Simulation summary

1. ScInN2 (P-4m2), -1% biaxial strain in the (001) plane: DFT (PBEsol) strain normal to the (001) plane 1.448 %
2. BeO<sub>4</sub>S (I-4), -2.4% biaxial strain in the (001) plane: DFT (PBEsol) strain normal to the (001) plane 1.351 %
3. cubic Na<sub>3</sub>SbSe<sub>4</sub> (I-43m), +1.5% biaxial strain in the (001) plane: DFT (r2SCAN) (remark: doubtful) strain normal to the (001) plane -1.378 %
4. Sc3AlN4 (I4/mmm), +0.5% biaxial strain in the (001) plane: DFT (PBEsol) strain normal to the (001) plane -0.288 %